Simulation summary

Within transition-state theory with Eckart tunneling on r2SCAN-D4//ωB97X-D3(BJ), the reaction of SiH2Cl2 with HCl to form SiHCl3 and H2 in the gas phase (remark: the same calculation in ωB97M-V missed its lab check on rates) is found to have a log₁₀ of the rate coefficient in cm³ molecule⁻¹ s⁻¹ at 100 °C in the high-pressure limit of -31.3, a log₁₀ of the rate coefficient in cm³ molecule⁻¹ s⁻¹ at 200 °C in the high-pressure limit of -27.4, a log₁₀ of the rate coefficient in cm³ molecule⁻¹ s⁻¹ at 300 °C in the high-pressure limit of -24.8 and a log₁₀ of the rate coefficient in cm³ molecule⁻¹ s⁻¹ at 400 °C in the high-pressure limit of -22.9.
Within r2SCAN+rVV10//rev-vdW-DF2, the reaction TiCpCl3* + SiI3* → TiCpCl2* + SiClI3* on Si-terminated TiSi(210) (axes b < c < a) (remark: this method puts whole depositions too far uphill; an adsorbate has partly split) is found to have a ΔEr (each adsorbed species calculated separately) of 0.06 eV.
Within ωB97X-D3(BJ), gaseous Zr(vinyl)Cl3⁻ (doublet, anion of: trichloro(vinyl)zirconium) is found to have a vibrational zero-point energy of 1.179 eV.
Within r²SCAN, the polar o-phase of HfO2 (Pca2₁) (lattice-matched to the polar phase's (011) plane under -1% biaxial strain, in its own preferred orientation by energy) (remark: not checked against measurements) is found to have a shortest edge length of the pseudo-cubic unit cell of 5.030 Å, a middle pseudocubic lattice parameter of 5.052 Å and a largest of the three pseudocubic cell lengths of 5.194 Å.
[1-100]-tilt (11-24) symmetric grain boundary in hexagonal close-packed titanium was studied in r²SCAN (remark: not checked against measurements), where its bulk work of separation W_sep for the same planes as the GB equals 4.09 J/m².
Within LAK on r2SCAN geometries, an O atom (neighbours Zn at 1.87 Å (which has 3 O), Ga at 1.94 Å (5 O), In at 2.18 Å (6 O), Ga at 2.20 Å (5 O); 2.79 Å from the defect) at an O vacancy (charge +2; the missing O was bonded to 1 Ga and 2 Zn; nearest metals Zn at 2.2 Å, Zn at 2.4 Å, Ga at 2.5 Å, Ga at 2.7 Å and Ga at 2.7 Å) in amorphous InGaZnO4 (cooled at 270 K/ps) (remark: such values missed their lab check; a learned potential made the glass; includes a lasting rearrangement of the glass) is found to have a ¹⁷O NMR quadrupolar coupling parameter C_Q of 0.80 MHz and a ηQ of 0.79.
Within rev-vdW-DF2, solid Ga(C7H9N)Cl3 (C7H9N has SMILES Cc1cncc(C)c1) (molecular crystal, space group P-1, 2 formula units per primitive cell) (remark: this method missed its lab check on differences between like compounds; this functional's sublimation energies depend on the pseudopotentials) is found to have a static sublimation energy without vibrational contributions of 123.7 kJ/mol, a molar sublimation enthalpy Δ_subH_m(298 K) of 116.7 kJ/mol, a rigid-molecule static sublimation energy (in-crystal molecular geometry) of 131.3 kJ/mol and a negative of the intramolecular strain energy in the crystal of -7.7 kJ/mol.
Within HSE06 (partly with r2SCAN force constants) + T-matrix and Boltzmann transport, a Nb substitutional on C (NbC) in 3C-silicon carbide (defect charge +1, Nb in a relaxed off-site position, scattering by free carriers excluded) (remark: the same calculation in r2SCAN missed its lab check on dopants that give free carriers; the defect's scattering is probably a little low; may not be converged in the phonon mesh; from a small supercell, whose images affect the defect strongly) is found to have a 300 K lattice thermal conductivity at a defect density of 1E17 cm-3 of 535 W/m-K, a κL at 300 K with 1 × 10¹⁸ defects/cm³ of 494 W/m-K, a kL (300 K, defect conc. 1e19 cm⁻³) of 356 W/m-K and a phononic thermal conductivity at 300 K with 1 × 10²⁰ defects per cubic centimeter of 166 W/m-K.
Within harmonic transition-state theory on r2SCAN+rVV10//rev-vdW-DF2, the step in which adsorbed CH3CH(CH3)O and adsorbed NH3 react to give adsorbed CH3CH(CH3)OH and adsorbed NH2 on N/Ti-terminated TiN(100) (remark: the same calculation in rev-vdW-DF2 missed its lab check on barriers; the saddle has no imaginary mode on a rigid slab) is found to have a log10(kf/s⁻¹) at 200 °C, per site at unit coverages of 2.3, a log10(kf/s⁻¹) at 300 °C, per site at unit coverages of 4.2 and a log10(kf/s⁻¹) at 400 °C, per site at unit coverages of 5.6.
A N substitutional on S (NS) in 2H-molybdenum disulfide (2H structure, cell fixed at measured values, net charge 0, local symmetry C_3v) was studied in HSE06, where its average N–Mo bond length over 3 bonds to the defect N equals 1.996 Å.
Sr-doped antipolar orthorhombic Pbca ZrO2 with 3.12% Sr on the cation sites and 1.56% charge-compensating O vacancies on the O sites (film constrained in plane to the (111) net of the polar phase, biaxially strained by +3%, own lowest-energy orientation, alloy modeled by one Zr31SrO63 SQS) was studied in r2SCAN+rVV10, where its effective coordination number of Sr equals 6.7, its average bond distance of Sr to its bonded neighbors equals 2.503 Å, its effective coordination number of Zr equals 6.6, its average bond distance of Zr to its bonded neighbors equals 2.160 Å, its effective coordination number of O equals 3.3 and its average bond distance of O to its bonded neighbors equals 2.161 Å.
The reaction N-H* + Mo(NMe2)4 → N-Mo(NMe2)3* + HNMe2 (Mo(NMe2)4 = tetrakis(dimethylamido)molybdenum) on β-Si3N4(0001) surface terminated with 6.0 OH nm⁻² and 6.0 NH nm⁻² (1.50 nm² supercell) was studied in optB88-vdW//r2SCAN+rVV10 (remark: not checked against measurements; other bonds change too; the product isn't quite the equation's; the slab has a lower form), where its net reaction energy with reactants and products at infinite separation equals -0.18 eV.
Within rev-vdW-DF2, cleavage of hydrogen from surface-bound CH3NH, with CH2NH and H both staying adsorbed, on CoSi2(111) terminated by silicon is found to have a C-H bond length in the transition state (breaking bond) of 1.80 Å, a TS imaginary mode frequency with a frozen slab (absolute value) of 494 cm-1, a q_ads(TS), net Bader charge of -0.81 e and a ΔE_ZPE‡ for the forward reaction of -0.18 eV.
Within r2SCAN molecular dynamics, a recoiling As atom in cubic gallium arsenide [F-43m] (primary knock-on atom with 4 bonds to Ga, given 17.2 eV of kinetic energy along [0.32 -0.48 1], 26° from head-on with a bonded neighbor, aimed 1.1 Å wide of the Ga atom 2.2 Å ahead, one 144-atom simulation at 0 K) is found to have a ΔE_pot at 6.42 fs (relative to the pristine crystal) of 1.26 eV, a ΔE_pot at 8.17 fs (relative to the pristine crystal) of 2.12 eV, a ΔE_pot at 11.87 fs (relative to the pristine crystal) of 4.59 eV, a ΔE_pot at 18.4 fs (relative to the pristine crystal) of 7.53 eV, a ΔE_pot at 26.78 fs (relative to the pristine crystal) of 5.35 eV and a ΔE_pot at 39.86 fs (relative to the pristine crystal) of 6.53 eV.
Within r2SCAN-D4//ωB97X-D3(BJ), the reactant complex of the gas-phase silylation Ti(N(CH3)2)4 + SiH4 → Ti(N(CH3)2)3(SiH3) + HN(CH3)2 (multiplicity: singlet) (remark: not checked against measurements) is found to have a ΔH(298 K) relative to separated reactants of -7.3 kJ/mol.
Within r²SCAN, an ordered alloy with C on 1 of 32 Si sites in silicon [Fd-3m] (cell formula Si31C, SG I-43m, charge 0, tensile axis [111], other σij = 0) is found to have a min. Si-C distance at max. stress (neighbors defined at zero strain) of 1.99 Å, a longest Si-C distance at maximum stress among pairs that are neighbours in the undeformed lattice of 2.41 Å, a smallest silicon–silicon separation at maximum stress between atoms that were neighbours at zero strain of 2.34 Å and a max. Si-Si interatomic distance at max. stress (zero-strain neighbor list) of 2.68 Å.
Within r²SCAN, 3C-SiC (F-43m) with P on 0.926% of the C sites (4.5×10²⁰ cm⁻³) (periodic array of neutral dopants, at the undoped r2SCAN lattice, no spin-orbit coupling) (remark: the same calculation in HSE06 missed its lab check) is found to have an electron effective mass from the plasma frequency (undoped host, rigid bands, same n) of 0.327 m_0 and an unscreened Drude plasma frequency of the pure host with equivalent rigid-band electron doping of 1.38 eV.
Si on Ti's site in amorphous Ti42C17N41 (mean over sites) was studied in PBEsol on r2SCAN geometries (remark: not checked against measurements; a learned potential made the glass; some hops end in hardly any well; sites were chosen for an easy hop of the host's atom), where its hopping barrier to a neighbouring vacant Ti site equals 1.11 eV.
Within one-shot HSE06 on r2SCAN+rVV10 orbitals and geometries, a free-standing (010) slab of monoclinic (P21/c) Hf0.5Zr0.5O2 with 6 cation layers (alternating Hf and Zr planes, 1 O replaced by NH per 27 Å² cell on each surface) (remark: not checked against measurements) is found to have a surface energy γ (mean of both faces, relative to the crystal and free NH3 and H2O at 0 K) of 2.02 J/m², a total energy referenced to the monoclinic (P21/c) bulk crystal and isolated NH3 and H2O at T = 0 K of 556.6 meV per cation and a ΔE_rxn of the bare slab with NH3, evolving H2O, per O exchanged for NH (negative if exothermic) of 1.092 eV.
gaseous IrBr⁻ (quartet, anion of: iridium monobromide) was studied in ωB97M-V//ωB97X-D3(BJ) (remark: a ground state's spin is unsure), where its electronic energy of the S = 1/2 state relative to the S = 3/2 state equals 0.09 eV.
Within B2GP-PLYP-D3(BJ)//ωB97X-D3(BJ), neutral loss of NH3 on electron ionization of gaseous W(CO)2(NH3) (products: W(CO)2⁺ + NH3 + 2 e⁻) (remark: not checked against measurements; a ground state's spin is unsure) is found to have a 0 K thermochemical threshold energy of 9.03 eV.
the reaction Al(CH3)2Cl* + TiF4* → Al(CH3)2ClF* + TiF3* on Al-terminated Al3Ti(110) was studied in RPBE//rev-vdW-DF2 (remark: an adsorbate has partly split; only an estimate, as no saddle converged), where its energy barrier measured from the isolated adsorbed reactants equals 1.06 eV.
the (307)[010] symmetric tilt GB in C11b-structured MoSi2 was studied in PBEsol (remark: not checked against measurements; the cut leaves faces that lie above the crystal's plain ones), where its work of separation, W_sep equals 3.98 J/m².
Within r2SCAN + one-dimensional multiphonon theory with HSE06 coupling, the Mg-H pair (Mg_Si–H_i) in α-quartz silica [P3_221] (spin magnetic moments of 1 and 0 μB in charge states 0 and -1, respectively) (remark: from an extrapolated curve; other routes probably dominate; near or past the s-wave limit, so it only shows fast capture; such values missed their lab check badly, and real capture can be far faster) is found to have a σp (direct multiphonon, 300 K, q = -1) of 6.7e-14 cm².